DFT results

## α-cristobalite SiO2(101) with 4.9 single silanols per nm², loss peak (mostly the O-H stretch of OH bonded to Si) in the infrared difference spectrum (after less before, reacting groups only, field normal to the surface, 20 cm-1 line width) of the step O-SiMe3* + AlMe2(OiPr) → O-AlMe(OiPr)* + SiMe4 (earlier: SiMe3(NMe2) binds at O-H and loses NMe2 as HNMe2), 1.6 nm² cell
r2SCAN+rVV10 results
remark: not checked against measurements; the product may have lower forms
loss of infrared intensity per cell, expressed as that of a single line of equal height: 29 km/mol

## Si₀.₅Ge₀.₅(100) with OH at each dimer's Si site and H at its Ge site, arranged on alternate sides of the dimer row, loss peak (mostly the Ge-H stretch of GeH bonded to three Si) in the infrared difference spectrum (after less before, reacting groups only, field normal to the surface, 20 cm-1 line width) of the step O-H* + HfCl4 → O-HfCl3* + HCl, slab model with a cell area of 1.2 nm²
r2SCAN+rVV10 results
remark: not checked against measurements; one random arrangement of the alloy; the product may have lower forms
loss of infrared intensity per cell, expressed as that of a single line of equal height: 33 km/mol

## β-phase Si₃N₄ (0001) surface with areal densities of 6.0 NH₂/nm² and 6.0 NH/nm², loss peak (mostly the twist of CH2 bonded to C and N) in the infrared difference spectrum (after less before, reacting groups only, field normal to the surface, 20 cm-1 line width) of the step N-Hf(NH2)(NEtMe)2* + NH3 → N-Hf(NH2)2(NEtMe)* + HNEtMe (earlier: Hf(NEtMe)4 binds at N-H and loses NEtMe as HNEtMe, then NH3 replaces the grafted group's NEtMe with NH2, releasing HNEtMe), slab model with a cell area of 1.5 nm²
r2SCAN+rVV10 results
remark: not checked against measurements; the product may have lower forms
loss of infrared intensity per cell, expressed as that of a single line of equal height: 5.6 km/mol

## clean Ru(0001), loss peak (mostly the C-H stretch of CH3 bonded to N; the higher in wavenumber of 2 such) in the infrared difference spectrum (after less before, reacting groups only, field normal to the surface, 20 cm-1 line width) of the step SiMe3* → SiMe2* + Me* (earlier: SiMe3(NMe2) dissociates at its bond to NMe2), slab model with a cell area of 1.0 nm²
r2SCAN+rVV10 results
remark: not checked against measurements; the product may have lower forms
loss of infrared intensity per cell, expressed as that of a single line of equal height: 22 km/mol